A Si dangling bond (backed by two Si and one Ge, a model of the Pb1 centre) with added SH near the interface of SiO2 on Si0.75Ge0.25(001) strained to the silicon lattice (1.0 Å into the Si0.75Ge0.25 from interface 1) was studied in r²SCAN (remark: one site in one model; the passivant also bonds to other atoms; its depth differs with its charge; this method missed its lab check), where its S-H bond length (charge state 0) equals 1.349 Å, its harmonic S-H stretch wavenumber (charge state 0) equals 2624 cm-1, its anharmonic S-H stretch wavenumber (charge state 0) equals 2527 cm-1, its harmonic S-D stretch wavenumber (charge state 0) equals 1884 cm-1 and its anharmonic S-D stretch wavenumber (charge state 0) equals 1834 cm-1.

the Ge_2O≡Ge• dangling bond with added SH, near the Al2O3/Ge(001) interface (0.8 Å into the Ge from interface 1, the upper (001) face of Ge against Al2O3) was studied in r²SCAN (remark: one site in one model; this method missed its lab check), where its S-H bond length (charge state 0) equals 1.349 Å, its harmonic S-H stretch wavenumber (charge state 0) equals 2612 cm-1, its anharmonic S-H stretch wavenumber (charge state 0) equals 2503 cm-1, its harmonic S-D stretch wavenumber (charge state 0) equals 1875 cm-1 and its anharmonic S-D stretch wavenumber (charge state 0) equals 1819 cm-1.